With DFT-r2SCAN, we obtain for Ca2Pd4ZnGe3 (#115) a Pd 4d electron count per atom (filled states) of 9.4, an occupied Pd 4d band center relative to the Fermi level of -3.61 eV, a Zn 3d electron count per atom (filled states) of 10, an occupied Zn 3d band center relative to the Fermi level of -7.50 eV, a Ge 4s electron count per atom (filled states) of 1.5 and an occupied Ge 4s band center relative to the Fermi level of -8.92 eV.
With DFT-r2SCAN, we obtain for InGa6Sn (#38) a Ga 4p electron count per atom (filled states) of 1.9, an occupied Ga 4p band center relative to the Fermi level of -3.82 eV, a Sn 5s electron count per atom (filled states) of 1.3, an occupied Sn 5s band center relative to the Fermi level of -6.94 eV, a Sn 5p electron count per atom (filled states) of 2.3 and an occupied Sn 5p band center relative to the Fermi level of -3.48 eV.